Computed values

When an O vacancy in amorphous In-Ga-Zn oxide (In:Ga:Zn = 3:2:1) (mean over samples) is calculated with r²SCAN (remark: a learned potential made the glass; not checked against measurements), the long-range migration barrier from the lowest-energy site, charge state +2 is 1.25 eV.
When interstitial H in amorphous InGaZnO4 (168-atom sample no. 2) is calculated with HSE (remark: a learned potential made the glass; the activation energy is too high, to judge by measurements), the long-range migration barrier from the lowest-energy site, charge state +1 is 1.17 eV.
We ran HISS on interstitial H in amorphous In-Ga-Zn oxide (In:Ga:Zn = 10:1:1) (177-atom sample no. 1) (remark: a learned potential made the glass; the activation energy is too high, to judge by measurements; the highest saddle's energy is only estimated) and found that its long-range migration barrier from the lowest-energy site, charge state +1 is 1.88 eV.
We ran r²SCAN on H interstitial in amorphous In-Ga-Zn-O (In:Ga:Zn = 2:1:1) (171-atom sample no. 4) (remark: a learned potential made the glass; the activation energy is too high, to judge by measurements) and found that its long-range migration barrier from the lowest-energy site, charge state +1 is 1.12 eV.
We ran DD-PBE0 on an O vacancy in amorphous In-Ga-Zn oxide (In:Ga:Zn = 4:1:1) (174-atom sample no. 4) (remark: a learned potential made the glass; not checked against measurements; corrected for the glass's own relaxation) and found that its long-range migration barrier from the lowest-energy site, charge state +2 is 1.61 eV.
When H interstitial in amorphous In-Ga-Zn-O (In:Ga:Zn = 2:3:1) (mean over samples) is calculated with HSE06 (relaxed in HSE06) (remark: a learned potential made the glass; the activation energy is too high, to judge by measurements), the long-range migration barrier from the lowest-energy site, charge state +1 is 1.44 eV.
We ran DD-PBE0 on O-site vacancy in 3:1 In:Ga amorphous oxide (cation atomic ratio) (180-atom sample no. 3) (remark: a learned potential made the glass; not checked against measurements) and found that its long-range migration barrier from the lowest-energy site, charge state +2 is 1.32 eV.
We ran DD-PBE0 on H interstitial in amorphous In-Ga-Zn-O (In:Ga:Zn = 2:1:3) (162-atom sample no. 1) (remark: a learned potential made the glass; the activation energy is too high, to judge by measurements) and found that its long-range migration barrier from the lowest-energy site, charge state +1 is 1.51 eV.
When H interstitial in amorphous In-Ga-Zn-O (In:Ga:Zn = 1:3:6) (154-atom sample no. 8) is calculated with HISS (remark: a learned potential made the glass; the activation energy is too high, to judge by measurements), the long-range migration barrier from the lowest-energy site, charge state +1 is 1.38 eV.
When an O vacancy in amorphous In-Ga-Zn oxide (In:Ga:Zn = 1:3:2) (168-atom sample no. 2) is calculated with DD-PBE0 (remark: a learned potential made the glass; not checked against measurements), the long-range migration barrier from the lowest-energy site, charge state +2 is 2.02 eV.
We ran HISS on H interstitial in amorphous In-Ga-O (In:Ga = 2:1) (180-atom sample no. 7) (remark: a learned potential made the glass; the activation energy is too high, to judge by measurements) and found that its long-range migration barrier from the lowest-energy site, charge state +1 is 1.71 eV.
When V_O defect in amorphous In-Ga-Zn oxide, In/Ga/Zn = 1/4/1 (174-atom sample no. 7) is calculated with HSE06 (relaxed in HSE06) (remark: a learned potential made the glass; not checked against measurements), the long-range migration barrier from the lowest-energy site, charge state +2 is 1.65 eV.
When H interstitial in amorphous In-Ga-Zn-O (In:Ga:Zn = 3:1:1) (mean over samples) is calculated with r²SCAN (remark: a learned potential made the glass; the activation energy is too high, to judge by measurements), the long-range migration barrier from the lowest-energy site, charge state +1 is 1.35 eV.
We ran HISS on H interstitial in amorphous In-Zn-O (In:Zn = 2:1) (168-atom sample no. 2) (remark: a learned potential made the glass; the activation energy is too high, to judge by measurements) and found that its long-range migration barrier from the lowest-energy site, charge state +1 is 1.49 eV.
We ran HISS on an O vacancy in amorphous In-Zn oxide (In:Zn = 1:2) (156-atom sample no. 5) (remark: a learned potential made the glass; not checked against measurements) and found that its long-range migration barrier from the lowest-energy site, charge state +2 is 1.32 eV.
We ran r²SCAN on O-site vacancy in 1:2 In:Ga amorphous oxide (cation atomic ratio) (180-atom sample no. 3) (remark: a learned potential made the glass; not checked against measurements) and found that its long-range migration barrier from the lowest-energy site, charge state +2 is 1.02 eV.